Calculated properties

Calculations on SrLiBi (P63/mmc) with HSE06 yield an atomic volume of 29 A^3/atom. With LDA, we obtain for Cu2CdSiTe2S2 (Fmm2) (remark: doubtful: it includes the strain energy of another functional's geometry) an E_f of -0.3 eV/atom.